Calculated properties

DFT (PBEsol) run on BeHg2ZnTe4 (space group Pmm2) finished: ρ_calc = 6.944 g/cc, average nearest-neighbor distance = 2.588 angstrom, length of lattice vector a = 4.339 angstrom, cell parameter along the b axis = 8.677 angstrom, c = 6.263 angstrom, average of the 4 shortest interatomic distances from the Be site = 2.479 angstrom
DFT (PBE) run on Sc2Zr2Al3 (space group P6/mmm) finished: electronic density of states near the Fermi level (within about 0.2 eV) = 0.802 states/eV per atom
DFT (PBE) run on CrCuInAl (space group P4mm) (remark: not the ground state) finished: ρ_calc = 6.860 g/cc, average nearest-neighbor distance = 2.669 angstrom, length of lattice vector a = 3.017 angstrom, c = 6.845 angstrom, average of the 13 shortest interatomic distances from the Cr site = 2.845 angstrom
DFT (PBEsol) run on Pt3LiPd (space group P21/m) finished: ΔEf = -0.28 eV/atom